YAlO3 (R-3c) by r²SCAN -> energy relative to the Pm$\bar{3}$m phase -95.70 meV/atom
CsPbF$_3$ (Amm2) by GGA-PBE -> energy relative to the Pm$\bar{3}$m phase -3.62 meV/atom
SrZrO3 (Amm2) by SevenNet-l3i5+D3(BJ) (machine-learned potential) -> energy relative to the Pm$\bar{3}$m phase -4.07 meV/atom
LaAlO3 (I4/mcm) by optB88-vdW -> energy relative to the Pm$\bar{3}$m phase -2.07 meV/atom
PbHfO$_3$ (P4mm) by GGA-PBEsol -> energy relative to the Pm$\bar{3}$m phase -23.72 meV/atom
trigonal Te (P3$_2$21) by PET-OMat-S (machine-learned potential) (remark: doubtful: it includes the strain energy of another functional's geometry) -> energy relative to the Pm$\bar{3}$m phase -34.16 meV/atom
bcc Sn (Im-3m) by optB88-vdW (remark: doubtful) -> energy relative to the Pm$\bar{3}$m phase 28.84 meV/atom
cubic PbTiO$_3$ (Pm$\bar{3}$m), optimization started from an orthorhombic Pmmm cell by BLYP -> energy relative to the Pm$\bar{3}$m phase 0.00 meV/atom
Na$_3$SI (R3m) by r²SCAN+D3(BJ) -> energy relative to the Pm$\bar{3}$m phase -0.22 meV/atom
tetragonal BaTiO$_3$ by r²SCAN+rVV10 -> energy relative to the Pm$\bar{3}$m phase -2.14 meV/atom
zincblende GaSb by GGA-PBEsol -> energy relative to the Pm$\bar{3}$m phase -233.4 meV/atom
PbZrO$_3$ (Pnma) by CHGNet 0.3.0 (machine-learned potential) -> energy relative to the Pm$\bar{3}$m phase -53.78 meV/atom
In (R-3m) by LDA (VWN) (remark: doubtful: it includes the strain energy of another functional's geometry) -> energy relative to the Pm$\bar{3}$m phase -66.62 meV/atom
SrTiO$_3$ (P4mm) by revPBE (remark: doubtful: it includes the strain energy of another functional's geometry) -> energy relative to the Pm$\bar{3}$m phase -0.29 meV/atom
perovskite BaSnO$_3$, relaxed from orthorhombic Amm2 by MACE-MPA-0 (machine-learned potential) -> energy relative to the Pm$\bar{3}$m phase 0.00 meV/atom
Si (Cmcm) by rev-vdW-DF2 -> energy relative to the Pm$\bar{3}$m phase -0.86 meV/atom